Simulation summary

compound & space group & case & theory & E$_{surf}$ [J m⁻²] \\
\hline
Ba3MgTe2S3 & P63/mcm & (21-30) surface & r2SCAN+rVV10 & 0.5 \\